| formula | space group | method | remark | result |
|---|---|---|---|---|
| Cd8CuGdHg22S32 | P-42m | r2SCAN+rVV10 | - | density 6.72 g/cm³; energy above competing phases 53 meV/atom; cohesive energy 2.50 eV/atom |
| CoSe2 | Pbcn | r2SCAN | - | largest atomic moment 1.06 μB; magnetisation 0.22 T; size of the spin polarisation at Fermi level 97 %; lead of parallel spins over the best other order 52 meV per magnetic atom |
| Ho2SrTe4 | Pnma | r2SCAN+rVV10 | 4f moments left out | net moment 0.00 μB/atom |
| Ti3Te2O12 | R-3 | HSE06 | - | net moment 0.00 μB/atom |
| Bi4La2O21Sn6 | I-42d | r2SCAN | - | net moment 0.00 μB/atom |
| Ca15O16Pd | P42/mmc | r2SCAN0 | - | net moment 0.00 μB/atom |
| BaF20Nb6Sr2 | Cc | DD-r2SCANH with spin-orbit coupling | - | excess of the least direct gap over the band gap by DD-r2SCANH 0.00 eV |
| S2V | P3 | r2SCAN+rVV10 | the magnetic order is undecided | largest atomic moment 0.91 μB; magnetisation 0.01 T; size of the spin polarisation at Fermi level 33 %; lead of parallel spins over the best other order -1 meV per magnetic atom |